First-principles data

Hg2Zn3S4Se in I-4m2, (100) surface, 7.9 Å film
functional: HSE
nearest-neighbor distance averaged over all atoms: 2.358 Å
separation of the film's two opposite outermost atomic planes: 6.398 Å
minimum nearest-neighbour distance: 2.290 Å

Nb₈Ir in I4/mmm, #139, (110) surface plane, 13.7 Å thick
functional: r²SCAN
nearest-neighbor distance averaged over all atoms: 2.774 Å
separation of the film's two opposite outermost atomic planes: 11.36 Å
minimum nearest-neighbour distance: 2.732 Å